Simulation summary

## In₅SnBi₃Te [P1]
DFT-r2SCAN results
ΔHf: -0.1 eV per atom